Computed values

Q: What does rev-vdW-DF2 give for the reaction Ru(hfac)* → Ru* + hfac* on Ru(0001) (hfac: hexafluoroacetylacetonate) (remark: this method puts whole depositions too far uphill)?
A: The reaction energy at infinite separation of the adsorbed species is -0.15 eV.

Task: estimate the r2SCAN+rVV10 result for the reaction Hf(NMe2)4 → Hf(NMe2)3* + NMe2* (Hf(NMe2)4 = tetrakis(dimethylamido)hafnium) at a full inhibitor layer of butyl(dimethylamino)dimethylsilane (bound by SiMe2(nBu)(NMe2) → SiC8H20N* + ½ H2; 2.0 per nm²) on clean W(110) (1.48 nm² cell) (remark: not checked against measurements; a product has no bond to the surface, and might desorb).
Answer: reaction energy to the adsorbed products, relative to the separated reactants 0.74 eV